We ran HSE06+D3(BJ) on Te substituting for Ti in 1T-TiSe2 (P-3m1) (1 in 9) (remark: doubtful: the average over energy may be far from the value at the Fermi level itself, and can even change the other way) and found that its density of states N(E) averaged over approximately E_F ± 0.4 eV is 0.121 states/eV per atom.